Relaxed structures from a DFT study of these cases:
- an N vacancy with added S near the interface of Si3N4 on the polar faces of GaN
- an N vacancy near the interface of Si3N4 on the polar faces of GaN

They can include metastable forms and reference structures, such as a clean host or a free molecule. Learned potentials proposed many of the starting structures, and made any amorphous part.

A periodic cell (Ga75H21N145SSi50, net moment 1 μB), relaxed in r2SCAN:
292
Lattice="11.4786 0 0 -0.4415 11.4701 0 -0.2932 -0.2245 23.9293" pbc="T T T"
H 7.223 10.302 0.015
N 10.161 1.231 0.43
N 0.034 6.631 0.537
N 9.182 4.404 0.679
N 1.685 0.436 0.824
N 6.99 1.968 0.776
N 3.836 2.716 0.834
N 0.761 3.565 0.832
N 6.131 4.982 0.757
N 3.056 5.776 0.844
N 2.167 8.859 0.812
N 10.539 9.636 0.766
N 4.3 11.095 0.777
N 8.302 7.358 0.919
N 5.263 8.081 0.879
N 7.413 10.406 1.001
Ga 8.735 2.498 1.24
Ga 10.134 7.842 1.337
Ga 9.231 10.974 1.296
Ga 6.526 0.28 1.438
Ga 3.368 0.904 1.449
Ga 0.401 1.678 1.352
Ga 5.69 3.171 1.398
Ga 10.95 4.875 1.409
Ga 4.748 6.264 1.397
Ga 1.787 7.032 1.351
Ga 0.842 10.185 1.368
Ga 2.581 4.09 1.457
Ga 7.845 5.562 1.451
Ga 6.995 8.617 1.549
Ga 3.913 9.341 1.479
N 0.355 1.745 3.328
N 8.793 2.505 3.254
N 10.969 4.833 3.326
N 1.698 7.096 3.334
N 10.107 7.851 3.301
N 0.817 10.129 3.342
N 9.22 10.946 3.274
N 6.529 0.206 3.388
N 3.471 0.953 3.397
N 5.651 3.262 3.355
N 2.569 4.008 3.399
N 7.874 5.553 3.373
N 4.81 6.321 3.365
N 3.905 9.372 3.396
N 6.999 8.619 3.456
Ga 10.532 9.66 3.949
Ga 1.68 0.455 3.978
Ga 10.091 1.242 3.978
Ga 7.012 2.003 3.95
Ga 3.898 2.739 4.018
Ga 0.803 3.512 3.991
Ga 9.215 4.265 3.96
Ga 6.093 5.032 3.996
Ga 3.023 5.811 3.974
Ga -0.045 6.601 3.99
Ga 8.351 7.34 4
Ga 5.218 8.087 4.033
Ga 2.119 8.868 4.008
Ga 7.457 10.442 3.98
Ga 4.342 11.163 4.044
N 10.095 1.229 5.946
N 7.006 1.999 5.924
N 9.226 4.268 5.912
N 6.1 5.035 5.939
N 3.025 5.811 5.942
N -0.05 6.578 5.937
N 10.535 9.669 5.909
N 7.455 10.438 5.932
N 1.689 0.468 5.952
N 3.899 2.75 5.971
N 0.809 3.517 5.95
N 8.342 7.35 5.959
N 5.209 8.102 5.967
N 2.127 8.883 5.96
N 4.342 11.167 5.99
Ga 7.877 5.523 6.498
Ga 10.143 7.892 6.529
Ga 6.976 8.659 6.506
Ga 6.557 0.223 6.587
Ga 3.445 0.973 6.611
Ga 0.379 1.739 6.617
Ga 8.765 2.493 6.577
Ga 5.667 3.248 6.581
Ga 2.575 4.031 6.593
Ga 10.981 4.795 6.583
Ga 4.784 6.309 6.588
Ga 1.719 7.092 6.584
Ga 3.887 9.383 6.602
Ga 0.813 10.165 6.609
Ga 9.217 10.919 6.595
N 7.871 5.536 8.443
N 8.76 2.503 8.537
N 5.662 3.247 8.539
N 10.987 4.806 8.549
N 4.795 6.306 8.548
N 1.723 7.099 8.534
N 10.146 7.92 8.484
N 6.971 8.663 8.458
N 3.89 9.371 8.55
N 6.546 0.208 8.557
N 3.446 0.979 8.572
N 0.388 1.74 8.597
N 2.575 4.032 8.559
N 0.822 10.165 8.589
N 9.214 10.913 8.568
Ga 8.335 7.363 8.764
Ga 9.204 4.302 9.124
Ga 6.124 5.024 9.141
Ga -0.046 6.613 9.132
Ga 5.232 8.102 9.133
Ga 10.089 1.234 9.192
Ga 6.992 1.992 9.18
Ga 3.892 2.76 9.207
Ga 0.831 3.525 9.241
Ga 3.018 5.81 9.194
Ga 2.132 8.872 9.219
Ga 7.442 10.413 9.176
Ga 4.317 11.156 9.169
Ga 1.709 0.46 9.28
Ga 10.554 9.69 9.267
S 8.37 7.396 10.998
N 10.074 1.241 11.139
N 9.201 4.313 11.064
N 6.102 4.965 11.106
N 3.026 5.803 11.147
N -0.005 6.636 11.069
N 5.21 8.078 11.086
N 4.275 11.115 11.116
N 6.992 1.991 11.159
N 3.88 2.765 11.171
N 0.825 3.544 11.245
N 2.135 8.845 11.189
N 7.421 10.458 11.162
N 1.737 0.465 11.281
N 10.605 9.804 11.332
Ga 6.465 0.211 11.717
Ga 8.788 2.537 11.713
Ga 10.961 4.878 11.666
Ga 4.8 6.268 11.716
Ga 5.636 3.205 11.782
Ga 7.794 5.392 11.837
Ga 1.727 7.048 11.832
Ga 6.819 8.786 11.83
Ga 3.897 9.314 11.762
Ga 3.5 0.988 11.863
Ga 0.354 1.73 11.86
Ga 2.598 4.061 11.929
Ga 10.375 7.999 11.859
Ga 9.14 11.015 11.898
Ga 0.972 10.161 12.031
H 0.198 1.549 13.398
N 6.104 -0.035 13.547
H 3.874 1.157 13.47
N 8.942 2.95 13.57
N 10.803 5.192 13.609
N 5.024 6.092 13.61
N 6.976 8.275 13.638
N 8.091 5.76 13.688
N 10.03 7.814 13.691
N 2.948 4.272 13.807
N 1.414 7.125 13.758
N 4.065 8.671 13.767
N 5.572 3.134 13.86
N 9.016 -0.002 13.967
H -0.004 4.517 14.013
N 1.592 9.816 13.981
H 6.545 3.363 14.094
Si 9.173 4.558 14.128
H 4.272 9.607 14.149
Si 8.413 7.417 14.171
Si 5.485 7.591 14.233
Si -0.189 6.811 14.316
Si 4.557 4.635 14.361
H 0.448 2.644 14.468
Si 2.394 8.334 14.508
H 9.317 10.969 14.509
Si 5.537 1.3 14.552
Si 6.948 11.181 14.641
Si 8.815 1.712 14.736
N 0.553 3.385 15.169
N 7.222 1.374 15.275
Si 2.178 3.891 15.278
Si 0.898 10.588 15.269
N 1.512 0.796 15.51
N 10.672 10.624 15.689
N 3.372 2.718 15.847
N 9.214 4.31 15.788
N 4.637 0.424 15.91
N 10.089 1.822 15.925
N 5.696 7.628 15.935
N 8.475 7.85 15.872
N 6.58 10.16 15.935
N -0.377 6.766 16.048
N 4.712 4.816 16.09
Si 10.625 3.437 16.202
N 2.807 8.027 16.192
Si -0.11 0.787 16.289
Si 3.012 1.159 16.289
H 9.058 5.099 16.402
N 1.958 5.241 16.408
Si 7.04 8.579 16.457
Si 9.811 7.572 16.92
Si 4.377 7.912 16.929
N 1.294 10.021 16.911
Si 5.265 10.849 16.932
Si 4.541 3.322 16.983
H 6.414 2.032 17.055
Si 3.455 5.378 17.211
Si 0.511 5.728 17.183
Si -0.36 10.185 17.313
N 11.088 4.188 17.638
Si 2.512 9.156 17.622
N 4.25 9.56 17.552
N 5.694 2.336 17.717
H 6.818 6.031 17.844
N 2.582 1.341 17.932
N -0.146 0.303 18.011
N 10.31 8.902 17.955
N 9.402 6.419 18.103
N 4.068 6.678 18.116
N 6.856 0.106 18.178
N 3.5 3.984 18.198
N 7.093 8.754 18.165
H 2.037 0.602 18.348
N 0.612 6.73 18.608
H 8.738 2.128 18.666
Si 7.929 5.976 18.807
Si 2.67 2.719 18.94
Si 7.374 10.348 18.89
N 9.642 2.191 19.127
Si 10.064 3.87 19.071
Si 5.914 1.26 19.155
N 8.358 4.41 19.343
N 2.107 8.836 19.349
Si 10.362 0.672 19.428
Si 10.571 6.498 19.39
N 8.981 10.658 19.511
Si 6.505 8.113 19.732
Si 10.113 9.285 19.66
Si 4.282 6.26 19.84
N 4.976 -0.079 19.952
N 1.299 3.017 19.967
Si 1.611 7.254 19.96
N 3.816 2.286 20.118
N 10.93 4.963 20.09
N 5.433 4.886 20.167
N 2.572 5.845 20.284
N 7.501 6.848 20.257
N 9.901 7.759 20.328
N 4.897 7.91 20.283
N 6.64 9.743 20.324
N 6.402 2.459 20.369
Si 7.118 4.021 20.442
N 2.142 0.308 20.509
Si 1.129 4.641 20.622
N -0.027 9.878 20.612
Si 1.719 10.054 20.595
Si 3.776 0.729 20.797
Si 4.897 3.354 20.756
Si 4.781 9.727 20.81
N 10.991 0.925 21.136
Si 1.13 1.587 21.057
H -0.386 10.695 21.125
Si 8.696 7.362 21.48
H 0.172 8.225 21.53
N 0.71 7.359 21.568
N 3.138 9.868 21.683
Si 7.261 10.09 21.922
N 8.362 0.281 22.141
N 7.364 4.292 22.174
N 0.777 4.822 22.327
N 8.206 8.741 22.322
N 4.516 3.631 22.41
N 9.548 6.019 22.364
N 5.53 10.142 22.407
H 7.563 0.821 22.497
N 4.078 0.934 22.47
Si 9.804 1.253 22.5
N 1.676 2.295 22.535
N 10.121 3.029 22.512
H 5.496 6.113 22.554
Si -0.161 6.23 22.654
Si 8.97 4.389 22.836
Si 5.787 4.717 22.94
Si 3.427 2.401 23.045
Si 0.379 3.344 23.042
Si 4.051 10.825 22.962
H 1.934 8.631 23.719
H 10.175 9.393 23.674
H 7.951 7.289 23.838
H 5.01 7.915 23.789

A periodic cell (Ga75H21N145SSi50, charge +1), relaxed in r2SCAN:
292
Lattice="11.4786 0 0 -0.4415 11.4701 0 -0.2932 -0.2245 23.9293" pbc="T T T"
H 7.227 10.305 0.022
N 10.16 1.235 0.44
N 0.032 6.632 0.546
N 9.184 4.406 0.686
N 1.685 0.439 0.836
N 6.992 1.971 0.79
N 3.838 2.718 0.838
N 0.762 3.567 0.837
N 6.131 4.985 0.762
N 2.167 8.861 0.819
N 10.538 9.638 0.775
N 4.301 11.098 0.781
N 3.055 5.779 0.856
N 8.303 7.359 0.927
N 5.264 8.085 0.887
N 7.413 10.409 1.008
Ga 8.737 2.501 1.24
Ga 10.134 7.844 1.339
Ga 9.23 10.977 1.299
Ga 6.526 0.281 1.438
Ga 3.37 0.907 1.45
Ga 0.401 1.682 1.354
Ga 5.69 3.175 1.398
Ga 10.952 4.877 1.411
Ga 4.75 6.267 1.397
Ga 1.786 7.035 1.353
Ga 0.842 10.187 1.37
Ga 2.582 4.09 1.458
Ga 7.845 5.564 1.453
Ga 3.914 9.344 1.481
Ga 6.997 8.619 1.553
N 0.355 1.748 3.334
N 8.795 2.506 3.261
N 10.97 4.836 3.33
N 1.697 7.098 3.341
N 10.107 7.853 3.308
N 0.817 10.131 3.348
N 9.22 10.947 3.281
N 6.529 0.207 3.393
N 3.471 0.955 3.401
N 5.651 3.264 3.36
N 2.569 4.009 3.404
N 7.874 5.554 3.379
N 4.811 6.323 3.369
N 3.905 9.373 3.401
N 7 8.62 3.462
Ga 7.011 2.004 3.947
Ga 10.532 9.662 3.949
Ga 1.68 0.457 3.976
Ga 10.091 1.243 3.981
Ga 3.898 2.74 4.018
Ga 0.803 3.514 3.99
Ga 9.216 4.266 3.96
Ga 6.092 5.034 3.996
Ga 3.024 5.813 3.971
Ga -0.045 6.603 3.993
Ga 8.351 7.341 4.002
Ga 5.218 8.089 4.033
Ga 2.119 8.87 4.008
Ga 7.457 10.444 3.98
Ga 4.342 11.165 4.044
N 7.006 2 5.925
N 9.225 4.27 5.913
N 6.099 5.036 5.94
N 3.024 5.813 5.943
N -0.052 6.58 5.941
N 10.533 9.671 5.912
N 7.455 10.44 5.935
N 1.687 0.468 5.955
N 10.093 1.229 5.952
N 3.898 2.751 5.972
N 0.808 3.519 5.952
N 8.342 7.352 5.965
N 5.208 8.103 5.969
N 2.125 8.884 5.963
N 4.342 11.168 5.992
Ga 7.875 5.523 6.496
Ga 10.142 7.895 6.531
Ga 6.974 8.661 6.505
Ga 6.555 0.224 6.585
Ga 3.444 0.974 6.609
Ga 0.379 1.74 6.614
Ga 8.764 2.494 6.575
Ga 5.666 3.249 6.578
Ga 2.575 4.032 6.59
Ga 10.98 4.795 6.581
Ga 4.783 6.309 6.587
Ga 1.719 7.093 6.583
Ga 3.886 9.383 6.6
Ga 0.811 10.165 6.607
Ga 9.215 10.92 6.595
N 7.87 5.537 8.44
N 8.759 2.503 8.535
N 5.662 3.246 8.536
N 10.986 4.806 8.546
N 4.795 6.304 8.546
N 1.722 7.099 8.532
N 10.145 7.923 8.487
N 6.97 8.664 8.457
N 3.889 9.37 8.547
N 6.545 0.208 8.555
N 3.444 0.977 8.568
N 0.386 1.74 8.594
N 2.574 4.032 8.555
N 0.817 10.161 8.587
N 9.212 10.912 8.569
Ga 8.333 7.363 8.764
Ga 9.203 4.304 9.121
Ga 6.123 5.022 9.14
Ga -0.046 6.612 9.13
Ga 5.23 8.1 9.129
Ga 10.087 1.235 9.189
Ga 6.99 1.993 9.177
Ga 3.89 2.759 9.204
Ga 0.831 3.526 9.238
Ga 3.017 5.809 9.192
Ga 2.132 8.871 9.215
Ga 7.438 10.414 9.175
Ga 4.314 11.156 9.168
Ga 1.708 0.458 9.273
Ga 10.55 9.693 9.267
S 8.367 7.396 10.995
N 10.071 1.24 11.133
N 9.2 4.314 11.058
N 6.101 4.961 11.105
N 3.025 5.803 11.143
N -0.007 6.638 11.064
N 5.206 8.078 11.08
N 4.273 11.113 11.111
N 6.99 1.991 11.153
N 3.875 2.762 11.162
N 0.822 3.544 11.239
N 2.13 8.845 11.182
N 7.416 10.458 11.16
N 1.726 0.458 11.258
N 10.596 9.802 11.33
Ga 6.457 0.215 11.718
Ga 8.786 2.538 11.708
Ga 10.959 4.878 11.666
Ga 4.798 6.266 11.716
Ga 5.629 3.198 11.78
Ga 7.793 5.391 11.836
Ga 1.726 7.047 11.831
Ga 6.815 8.783 11.826
Ga 3.894 9.314 11.759
Ga 3.485 0.983 11.866
Ga 0.355 1.728 11.853
Ga 2.599 4.059 11.929
Ga 10.37 7.994 11.86
Ga 9.131 11.019 11.892
Ga 0.971 10.162 12.025
H 3.76 1.118 13.444
H 0.209 1.522 13.387
N 6.109 -0.009 13.55
N 8.948 2.95 13.561
N 10.805 5.194 13.604
N 5.029 6.093 13.606
N 6.977 8.279 13.632
N 8.093 5.759 13.682
N 10.03 7.816 13.688
N 2.951 4.276 13.802
N 1.413 7.127 13.751
N 4.064 8.677 13.755
N 9.032 -0.014 13.941
N 5.576 3.124 13.864
H -0.002 4.518 14.011
N 1.58 9.819 13.964
H 6.55 3.366 14.084
Si 9.176 4.559 14.125
H 4.271 9.611 14.145
Si 8.412 7.418 14.171
Si 5.485 7.594 14.231
Si -0.189 6.812 14.316
Si 4.557 4.639 14.364
H 0.457 2.643 14.471
Si 2.392 8.338 14.5
H 9.331 10.963 14.497
Si 5.594 1.317 14.589
Si 6.963 11.172 14.632
Si 8.84 1.711 14.726
N 0.557 3.391 15.161
N 7.258 1.368 15.283
Si 2.181 3.898 15.277
Si 0.898 10.592 15.261
N 1.521 0.799 15.508
N 10.673 10.631 15.682
N 3.377 2.727 15.846
N 9.218 4.308 15.783
N 4.657 0.444 15.908
N 10.104 1.823 15.915
N 5.696 7.635 15.93
N 8.475 7.848 15.87
N 6.59 10.163 15.931
N -0.377 6.767 16.045
N 4.715 4.823 16.09
Si 10.632 3.44 16.201
N 2.809 8.035 16.181
Si -0.099 0.789 16.293
Si 3.021 1.168 16.285
H 9.053 5.093 16.4
N 1.959 5.247 16.403
Si 7.042 8.579 16.458
Si 9.811 7.571 16.92
Si 4.377 7.919 16.924
N 1.292 10.017 16.899
Si 5.275 10.855 16.933
Si 4.544 3.33 16.987
H 6.434 2.055 17.076
Si 3.454 5.384 17.211
Si 0.513 5.731 17.183
Si -0.361 10.184 17.307
N 4.25 9.569 17.542
N 11.092 4.191 17.636
Si 2.512 9.162 17.619
N 5.699 2.349 17.724
H 6.819 6.033 17.846
N 2.591 1.345 17.929
N -0.141 0.303 18.01
N 10.308 8.903 17.951
N 9.403 6.418 18.102
N 4.066 6.686 18.113
N 6.858 0.11 18.179
N 3.499 3.99 18.199
N 7.092 8.758 18.164
H 2.051 0.602 18.347
N 0.613 6.735 18.606
H 8.735 2.13 18.681
Si 7.93 5.978 18.809
Si 2.674 2.721 18.942
Si 7.376 10.352 18.892
N 9.648 2.193 19.125
Si 10.067 3.872 19.072
Si 5.914 1.264 19.161
N 8.361 4.412 19.347
N 2.109 8.842 19.346
Si 10.366 0.673 19.428
Si 10.572 6.499 19.39
N 8.984 10.661 19.51
Si 6.506 8.115 19.733
Si 10.114 9.286 19.658
Si 4.283 6.265 19.84
N 4.979 -0.078 19.956
N 1.304 3.02 19.971
Si 1.612 7.259 19.959
N 3.823 2.287 20.116
N 10.933 4.966 20.091
N 5.434 4.89 20.17
N 2.573 5.85 20.285
N 7.502 6.851 20.258
N 9.903 7.761 20.329
N 4.898 7.914 20.282
N 6.643 9.745 20.326
N 6.406 2.461 20.376
Si 7.12 4.024 20.445
N 2.145 0.312 20.51
Si 1.133 4.645 20.624
N -0.025 9.881 20.61
Si 1.72 10.058 20.594
Si 3.778 0.73 20.799
Si 4.9 3.357 20.759
Si 4.783 9.728 20.813
N 10.992 0.928 21.14
Si 1.133 1.59 21.06
H -0.385 10.695 21.125
Si 8.697 7.365 21.482
H 0.171 8.229 21.532
N 0.71 7.363 21.572
N 3.14 9.871 21.684
Si 7.263 10.09 21.925
N 8.365 0.282 22.146
N 7.365 4.296 22.179
N 0.779 4.825 22.331
N 8.208 8.742 22.33
N 4.516 3.634 22.414
N 9.55 6.021 22.37
N 5.532 10.142 22.412
H 7.562 0.825 22.486
N 4.08 0.937 22.474
Si 9.804 1.257 22.499
N 1.676 2.295 22.541
N 10.122 3.031 22.519
H 5.495 6.12 22.561
Si -0.16 6.233 22.655
Si 8.971 4.392 22.839
Si 5.787 4.722 22.941
Si 3.428 2.403 23.047
Si 0.381 3.347 23.044
Si 4.052 10.826 22.962
H 1.933 8.633 23.726
H 10.171 9.394 23.682
H 7.954 7.292 23.845
H 5.013 7.921 23.797

A periodic cell (Ga75H21N145SSi50, charge +1), relaxed in HSE06:
292
Lattice="11.4786 0 0 -0.4415 11.4701 0 -0.2932 -0.2245 23.9293" pbc="T T T"
H 7.228 10.299 0.022
N 10.161 1.233 0.44
N 0.029 6.631 0.539
N 9.184 4.405 0.683
N 6.993 1.968 0.809
N 3.838 2.716 0.835
N 0.762 3.565 0.833
N 6.131 4.984 0.758
N 2.165 8.86 0.826
N 10.537 9.637 0.783
N 4.303 11.092 0.775
N 1.685 0.437 0.856
N 3.054 5.777 0.876
N 8.304 7.36 0.929
N 5.264 8.083 0.895
N 7.414 10.404 1.008
Ga 8.739 2.5 1.242
Ga 10.134 7.842 1.343
Ga 9.229 10.975 1.302
Ga 6.526 0.275 1.441
Ga 3.375 0.905 1.448
Ga 0.402 1.683 1.356
Ga 5.689 3.175 1.398
Ga 10.953 4.876 1.405
Ga 7.845 5.563 1.45
Ga 4.751 6.264 1.401
Ga 1.782 7.034 1.355
Ga 0.841 10.185 1.38
Ga 2.581 4.085 1.459
Ga 3.914 9.342 1.484
Ga 6.998 8.617 1.558
N 0.353 1.747 3.336
N 8.796 2.505 3.263
N 10.969 4.834 3.327
N 1.694 7.096 3.344
N 10.106 7.85 3.312
N 9.219 10.945 3.285
N 6.529 0.203 3.395
N 3.474 0.952 3.402
N 5.65 3.263 3.361
N 2.568 4.005 3.405
N 7.875 5.552 3.377
N 4.812 6.321 3.373
N 3.905 9.371 3.404
N 0.816 10.128 3.356
N 7.001 8.617 3.467
Ga 7.01 2.002 3.943
Ga 1.681 0.456 3.974
Ga 10.091 1.241 3.982
Ga 3.898 2.738 4.018
Ga 0.802 3.513 3.99
Ga 9.216 4.265 3.959
Ga 6.093 5.031 3.997
Ga 3.023 5.81 3.968
Ga -0.046 6.599 3.994
Ga 8.351 7.338 4.005
Ga 5.218 8.086 4.036
Ga 2.119 8.867 4.011
Ga 10.53 9.659 3.953
Ga 7.456 10.441 3.984
Ga 4.342 11.162 4.046
N 7.005 1.996 5.924
N 9.224 4.268 5.913
N 6.1 5.033 5.941
N 3.023 5.81 5.942
N -0.053 6.577 5.943
N 10.531 9.667 5.915
N 7.454 10.437 5.939
N 1.686 0.465 5.954
N 10.092 1.226 5.953
N 3.897 2.747 5.973
N 0.806 3.517 5.952
N 8.342 7.349 5.969
N 5.208 8.1 5.972
N 2.125 8.881 5.966
N 4.341 11.165 5.995
Ga 7.875 5.52 6.498
Ga 10.142 7.892 6.533
Ga 6.974 8.658 6.507
Ga 6.555 0.221 6.586
Ga 3.444 0.971 6.608
Ga 0.379 1.738 6.613
Ga 8.762 2.492 6.574
Ga 5.666 3.246 6.577
Ga 2.575 4.03 6.588
Ga 10.979 4.793 6.582
Ga 4.782 6.306 6.586
Ga 1.718 7.089 6.583
Ga 3.886 9.38 6.602
Ga 0.81 10.163 6.606
Ga 9.214 10.917 6.597
N 7.869 5.534 8.443
N 8.758 2.5 8.535
N 5.661 3.243 8.536
N 10.984 4.803 8.547
N 4.794 6.3 8.547
N 1.721 7.095 8.533
N 10.143 7.919 8.49
N 6.969 8.66 8.461
N 3.888 9.366 8.549
N 6.545 0.204 8.557
N 3.444 0.973 8.568
N 0.385 1.737 8.593
N 2.574 4.029 8.553
N 0.815 10.157 8.586
N 9.21 10.909 8.572
Ga 8.332 7.359 8.763
Ga 9.202 4.3 9.122
Ga 6.122 5.018 9.141
Ga -0.048 6.609 9.131
Ga 5.229 8.096 9.131
Ga 10.086 1.232 9.187
Ga 6.989 1.99 9.177
Ga 3.889 2.756 9.202
Ga 0.831 3.524 9.234
Ga 3.016 5.806 9.192
Ga 2.13 8.867 9.213
Ga 7.437 10.41 9.178
Ga 4.315 11.151 9.168
Ga 1.706 0.454 9.269
Ga 10.549 9.688 9.268
S 8.365 7.392 10.997
N 10.07 1.237 11.131
N 9.199 4.31 11.059
N 6.101 4.955 11.107
N 3.025 5.802 11.144
N -0.01 6.634 11.066
N 5.206 8.072 11.083
N 4.275 11.105 11.112
N 6.989 1.988 11.153
N 3.875 2.758 11.161
N 0.823 3.543 11.235
N 2.128 8.841 11.181
N 7.414 10.453 11.165
N 1.725 0.453 11.252
N 10.594 9.797 11.332
Ga 6.456 0.213 11.721
Ga 8.785 2.534 11.707
Ga 10.958 4.875 11.666
Ga 4.799 6.259 11.719
Ga 0.356 1.726 11.843
Ga 5.626 3.193 11.779
Ga 7.793 5.384 11.837
Ga 1.723 7.044 11.83
Ga 6.812 8.778 11.831
Ga 3.891 9.306 11.756
Ga 3.485 0.977 11.859
Ga 2.599 4.056 11.926
Ga 10.369 7.989 11.863
Ga 9.13 11.017 11.889
Ga 0.97 10.159 12.021
H 3.742 1.11 13.442
H 0.213 1.521 13.385
N 6.114 0.006 13.555
N 8.947 2.948 13.56
N 10.808 5.187 13.605
N 5.032 6.08 13.608
N 6.973 8.267 13.635
N 8.095 5.751 13.681
N 10.023 7.805 13.689
N 2.948 4.277 13.803
N 1.405 7.131 13.75
N 4.06 8.667 13.753
N 9.032 -0.008 13.946
N 5.572 3.115 13.871
H -0.004 4.513 14.017
N 1.578 9.817 13.964
H 6.543 3.362 14.088
Si 9.182 4.554 14.122
H 4.27 9.597 14.146
Si 8.408 7.407 14.173
Si 5.481 7.584 14.231
Si -0.194 6.806 14.315
Si 4.551 4.63 14.37
H 0.466 2.637 14.484
Si 2.387 8.338 14.5
H 9.329 10.972 14.502
Si 5.604 1.326 14.6
Si 6.964 11.181 14.637
Si 8.845 1.714 14.73
N 0.563 3.389 15.167
N 7.264 1.371 15.292
Si 2.183 3.903 15.282
Si 0.903 10.592 15.264
N 1.527 0.797 15.512
N 10.679 10.635 15.681
N 3.377 2.732 15.845
N 9.222 4.302 15.779
N 4.661 0.455 15.909
N 10.114 1.825 15.913
N 5.693 7.633 15.929
N 8.47 7.842 15.87
N 6.588 10.164 15.931
N -0.384 6.761 16.043
N 4.704 4.823 16.095
Si 10.635 3.441 16.199
N 2.808 8.035 16.181
Si -0.091 0.79 16.292
Si 3.025 1.173 16.285
H 9.056 5.085 16.397
N 1.953 5.247 16.41
Si 7.038 8.58 16.452
Si 9.809 7.567 16.918
Si 4.376 7.921 16.923
N 1.291 10.016 16.897
Si 5.276 10.858 16.932
Si 4.536 3.331 16.991
H 6.421 2.045 17.077
Si 3.448 5.386 17.214
Si 0.502 5.73 17.183
Si -0.361 10.185 17.305
N 4.246 9.571 17.532
N 11.087 4.196 17.636
Si 2.512 9.159 17.612
N 5.688 2.343 17.723
N 2.587 1.353 17.926
H 6.818 6.04 17.852
N 10.306 8.902 17.944
N -0.139 0.301 18.008
N 9.406 6.415 18.103
N 4.063 6.689 18.113
N 6.845 0.112 18.179
N 3.5 3.994 18.206
N 7.087 8.762 18.16
H 2.045 0.611 18.34
N 0.609 6.737 18.602
H 8.73 2.139 18.717
Si 7.933 5.981 18.812
Si 2.679 2.721 18.946
Si 7.37 10.355 18.886
N 9.658 2.199 19.123
Si 10.068 3.879 19.07
Si 5.898 1.269 19.161
N 2.111 8.84 19.339
Si 10.37 0.675 19.426
N 8.363 4.416 19.351
Si 10.573 6.504 19.392
N 8.981 10.665 19.5
Si 10.111 9.29 19.646
Si 6.506 8.117 19.727
Si 4.282 6.268 19.835
Si 1.609 7.259 19.949
N 4.981 -0.081 19.956
N 1.313 3.025 19.975
N 3.835 2.276 20.11
N 10.938 4.969 20.089
N 5.432 4.893 20.179
N 2.571 5.854 20.28
N 7.501 6.852 20.256
N 9.897 7.768 20.325
N 4.899 7.917 20.275
N 6.643 9.746 20.322
N 6.405 2.47 20.369
Si 7.115 4.035 20.445
N 2.143 0.314 20.502
Si 1.136 4.652 20.622
N -0.023 9.884 20.591
Si 1.721 10.058 20.58
Si 3.777 0.72 20.801
Si 4.902 3.353 20.759
Si 4.786 9.732 20.806
N 10.996 0.928 21.14
Si 1.136 1.594 21.056
H -0.38 10.696 21.108
Si 8.693 7.367 21.477
H 0.155 8.217 21.503
N 0.698 7.357 21.553
N 3.143 9.883 21.671
Si 7.266 10.087 21.919
N 8.373 0.274 22.15
N 7.365 4.296 22.178
N 0.778 4.825 22.328
N 8.201 8.736 22.328
N 4.517 3.627 22.412
N 9.546 6.021 22.364
N 5.533 10.142 22.403
H 7.568 0.821 22.471
N 4.075 0.934 22.474
Si 9.809 1.253 22.503
N 1.677 2.296 22.539
N 10.123 3.028 22.522
H 5.488 6.114 22.559
Si -0.167 6.229 22.645
Si 8.971 4.391 22.837
Si 5.786 4.717 22.936
Si 3.427 2.401 23.044
Si 0.38 3.346 23.041
Si 4.055 10.825 22.955
H 1.929 8.636 23.735
H 10.174 9.392 23.694
H 7.96 7.297 23.849
H 5.015 7.917 23.807
